Computed values

Crystal; Space group; Case; Theory; Remark; Result
ZnAl2SeTe3; P1; -; DFT (LDA); doubtful: it includes the strain energy of another functional's geometry; formation energy -0.50 eV/atom
Mg2Si; Fm-3m; (110) biaxial strain, ε_∥ = +3%, ε_⊥ = 0; SevenNet-0+D3(BJ) (machine-learned potential); -; "energy relative to the unstrained cell 15.05 meV/atom; mean in-plane stress, positive in tension 3.552 GPa"
Ir2NiGa; P4/mmm; -; OFR2; -; "density of states within about 0.2 eV of the Fermi level 0.799 states/eV per atom; mean Fermi velocity 3.304 10⁵ m/s"
ordered In0.5Ga0.25Al0.25Se; C2; +3% (001) biaxial strain; DFT (LDA); -; theoretical band gap 1.07 eV